Computed values

crystal & space group & theory & remark & result \\
\hline
MgZn4Te5 & I-4m2 & DFT-PBEsol & - & hole mass (harmonic mean over directions) 0.226 m_e; shear modulus (Hill average) 20.25 GPa; Young's modulus (Hill average) 53.12 GPa; elastic constant C11 80.23 GPa; elastic constant C12 22.27 GPa \\
Sc4Al3GaO12 & P-1 & DFT (r2SCAN) & - & hole mass (harmonic mean over directions) 1.190 m_e \\
chalcopyrite lithium gallium telluride & - & DFT-PBEsol & - & hole mass (harmonic mean over directions) 0.332 m_e; shear modulus (Hill average) 12.40 GPa; Young's modulus (Hill average) 32.63 GPa; elastic constant C11 40.68 GPa; elastic constant C12 20.07 GPa; elastic constant C13 25.89 GPa \\
CsGaSe2 & C2/c & r2SCAN+D3(BJ) & - & hole mass (harmonic mean over directions) 1.542 m_e \\
In4AlSb5 & Imm2 & DFT (r2SCAN) & - & hole mass (harmonic mean over directions) 0.067 m_e \\
AcZn2VN4 & I-42m & DFT-PBEsol & - & hole mass (harmonic mean over directions) 0.667 m_e; shear modulus (Hill average) 51.53 GPa; Young's modulus (Hill average) 138.2 GPa; elastic constant C11 249.3 GPa; elastic constant C12 136.3 GPa \\
GaAl4As5 & I-4 & DFT-PBEsol & - & hole mass (harmonic mean over directions) 0.205 m_e; shear modulus (Hill average) 40.15 GPa; Young's modulus (Hill average) 101.5 GPa; Poisson's ratio (Hill average) 0.264; Vickers hardness (empirical estimate) 6.063 GPa \\
Rb2AuCuSe2 & C2/m & TASK & doubtful & hole mass (harmonic mean over directions) 0.524 m_e \\
BaHfAs2O8 & C2/m & DFT (r2SCAN) & doubtful & hole mass (harmonic mean over directions) 3.644 m_e \\
CsTlK2I4 & P2/m & DFT-PBEsol & doubtful & hole mass (harmonic mean over directions) 2.117 m_e \\
RbNaI2O6 & Pm & DFT (r2SCAN) & - & hole mass (harmonic mean over directions) 0.613 m_e \\
magnesium metasilicate (MgSiO3) & C2/m & vdW-DF3-opt1 & - & hole mass (harmonic mean over directions) 2.577 m_e \\